Q: What does r2SCAN+D3(BJ)-ATM give for GaAl7P3As5 in Pm?
A: The computed largest spacing between adjacent energy levels near the Fermi level is 1.732 eV and the computed energy of the lowest unoccupied state relative to the highest occupied state is 1.732 eV.

Task: estimate the DFT-LDA result for Fe₆BSiGe in P6̄.
Answer: total magnetic moment per atom 1.3 μB per atom

Task: estimate the r2SCAN meta-GGA result for Bi substituting for Mg in MgSc2MoO6 in R3 (1 in 4).
Answer: length of lattice vector a 5.333 angstrom, cell length c 14.26 angstrom, mean dopant-site bond length (CN = 6) 2.326 angstrom and ΔV/V (per-atom volumes) 3.695 %

Task: estimate the r2SCAN meta-GGA result for a film, in (100) orientation, of Mg-Pt-Ga compound Mg₄Pt₂Ga₃ (~14 Å thick, indexed on the ordered crystal's axes, outermost Mg replaced by Li).
Answer: density of electronic states g(E) within roughly 0.2 eV on either side of the Fermi level 0.374 states/eV per atom